Calculated properties

MoSSe (P-3m1), Mo-site Nb
functional: r2SCAN+rVV10 with HSE06 band edges
remark: further charges may be stable
(0/-) thermodynamic transition level above the valence band edge: 0.09 eV
(0/-) thermodynamic transition level below the conduction band edge: 1.17 eV

enargite-type Cu3PS4, Cu interstitial
functional: r2SCAN with HSE06 band edges
remark: further charges may be stable
(+/-) thermodynamic transition level above the valence band edge: 1.49 eV
(+/-) thermodynamic transition level below the conduction band edge: 0.75 eV

PbFCl-type ClNdO, O-site N
functional: r2SCAN with HSE06 band edges
remark: 4f levels left out
(3+/2+) thermodynamic transition level above the valence band edge: 0.72 eV
(3+/2+) thermodynamic transition level below the conduction band edge: 5.35 eV
(2+/0) thermodynamic transition level above the valence band edge: 1.96 eV
(2+/0) thermodynamic transition level below the conduction band edge: 4.11 eV
(0/-) thermodynamic transition level above the valence band edge: 2.33 eV
(0/-) thermodynamic transition level below the conduction band edge: 3.74 eV

Ag2FO3P (C2/c), O-site N, 8f lattice site located at 0.18, 0.34, 0.32
functional: r2SCAN with HSE06 band edges
remark: further charges may be stable
(0/-) thermodynamic transition level above the valence band edge: 1.54 eV
(0/-) thermodynamic transition level below the conduction band edge: 1.13 eV

anatase O2Ti, Ti-site Al
functional: DD-RSH-CAM
(3+/2+) thermodynamic transition level above the valence band edge: 1.29 eV
(3+/2+) thermodynamic transition level below the conduction band edge: 3.37 eV

Li4O5U (I4/m), O-site Cl, Wyck. 8h, x/a = 0.09, y/b = 0.71, z/c = 0
functional: DFT-HSE06
(+/0) thermodynamic transition level above the valence band edge: 2.49 eV
(+/0) thermodynamic transition level below the conduction band edge: 1.55 eV

HfO4Zr (P21), Zr-site Mg
functional: DD-RSH-CAM
remark: further charges may be stable
(0/2-) thermodynamic transition level above the valence band edge: 2.09 eV
(0/2-) thermodynamic transition level below the conduction band edge: 4.65 eV

I-Cu2WS4 (I-42m), Ta on W's site
functional: DFT-HSE06
(0/-) thermodynamic transition level above the valence band edge: 0.47 eV
(0/-) thermodynamic transition level below the conduction band edge: 1.86 eV

MoS2Se2W (P-6m2), W-site Cr
functional: DFT-HSE06
(0/-) thermodynamic transition level above the valence band edge: 0.40 eV
(0/-) thermodynamic transition level below the conduction band edge: 0.85 eV

In2P4SnZn (I-42m), Sn-site Fe
functional: r2SCAN with HSE06 band edges
(0/-) thermodynamic transition level above the valence band edge: 0.29 eV
(0/-) thermodynamic transition level below the conduction band edge: 1.17 eV
(-/2-) thermodynamic transition level above the valence band edge: 1.40 eV
(-/2-) thermodynamic transition level below the conduction band edge: 0.06 eV

In3S6Y (P21/m), antisite In on the Y sublattice
functional: DFT-HSE06
(2+/0) thermodynamic transition level above the valence band edge: 0.80 eV
(2+/0) thermodynamic transition level below the conduction band edge: 1.18 eV
(0/-) thermodynamic transition level above the valence band edge: 1.42 eV
(0/-) thermodynamic transition level below the conduction band edge: 0.56 eV
(-/2-) thermodynamic transition level above the valence band edge: 1.60 eV
(-/2-) thermodynamic transition level below the conduction band edge: 0.38 eV

CdCu4S8Sn2Zn (P-42m), Cd-site In
functional: DFT-HSE06
(+/0) thermodynamic transition level above the valence band edge: 1.12 eV
(+/0) thermodynamic transition level below the conduction band edge: 0.01 eV

AlGa7P8 (F-43m), H in an interstitial position
functional: DD-RSH-CAM
(+/-) thermodynamic transition level above the valence band edge: 1.26 eV
(+/-) thermodynamic transition level below the conduction band edge: 1.07 eV

O5PdSr2Zn (Cmc21), Sr-site Li, position 4a, x/a = 0, y/b = 0.1, z/c = 0
functional: DFT-HSE06
(+/-) thermodynamic transition level above the valence band edge: 0.80 eV
(+/-) thermodynamic transition level below the conduction band edge: 1.12 eV

BeCdS2 (Pna21), Be interstitial
functional: DD-RSH-CAM
(-/2-) thermodynamic transition level above the valence band edge: 3.99 eV
(-/2-) thermodynamic transition level below the conduction band edge: 0.16 eV

CaB2C2 (I4/mcm), C on B's site
functional: r2SCAN with HSE06 band edges
(+/0) thermodynamic transition level above the valence band edge: 0.97 eV
(+/0) thermodynamic transition level below the conduction band edge: 0.03 eV